Computed values

Crystal	Space group	Functional	Enthalpy of formation [eV atom⁻¹]
ordered Sn$_{0.5}$Ge$_{0.5}$Te	Cm	rev-vdW-DF2	-0.20
lithium orthotantalate	P2/c	DFT (r2SCAN)	-2.71